Calculated properties

rhombohedral ZrCaO3 in R3c by DFT (r2SCAN) => mass density 4.50 g cm⁻³, E_hull (compound itself excluded from the hull) 12 meV per atom, E_coh 6.84 eV per atom [experiment: ZrCaO3 (perovskite type, Pnma): density = 4.621 g/cm³ (X-ray cell volume)]
monoclinic SnAg2Te3 in Cc by DFT (r2SCAN) => mass density 5.91 g cm⁻³, E_hull (compound itself excluded from the hull) -3 meV per atom, E_coh 2.80 eV per atom
hexagonal W17HfSe36 in P-6m2 by hybrid DFT (HSE06) => calculated bandgap 0.00 eV
orthorhombic ZnScY(010) surface in Pnma by DFT (r2SCAN) => adsorption energy of the undissociated NH3 molecule with the r²SCAN meta-GGA -1.01 eV
monoclinic Pd16B3 in C2/c by DFT (r2SCAN) => magnetization M 0.00 Bohr magnetons per atom
orthorhombic C6H4B2O4 in Pbca by hybrid DFT (HSE06) => calculated direct gap Eg^dir 4.80 eV
rhombohedral SnEr2I2 in R-3m by r2SCAN+rVV10 => volume per atom 34.1 Å³ per atom
FeCo6 in R-3 by DFT (r2SCAN) => formation energy per atom 0.00 eV per atom
monoclinic Zn3Te2Se in Cc by hybrid DFT (HSE06) => volume per atom 26.9 Å³ per atom
Chevrel-phase Mo6AgS8(11-20) surface by DFT (r2SCAN) => vacuum work function 5.40 eV
monoclinic Sn2Sr3Se7(10-1) surface in P21/c by r2SCAN+rVV10 (remark: perhaps lowered by a distortion) => surface energy γ 0.51 J/m²
orthorhombic BiLa3O7 in Cmcm by r2SCANh => volume per atom 15.9 Å³ per atom
tetragonal ScCaSb in P4/nmm by r2SCAN+rVV10 => volume per atom 27.0 Å³ per atom
tetragonal InAg2BS4(101) surface in I-4 by r2SCAN+rVV10 => surface energy γ 0.47 J/m²
rhombohedral SnInPd4Mn2 in R-3m by DFT (r2SCAN) => magnetization M 1.11 Bohr magnetons per atom
cubic GaZnAg in F-43m by DFT (r2SCAN) => bulk modulus B 75 GPa